At the MACE-MPA-0 (machine-learned potential) level, a Pb$_2$STe(11-20) slab (R-3m) (6.5 Å film) shows a surface energy of 0.40 J/m2.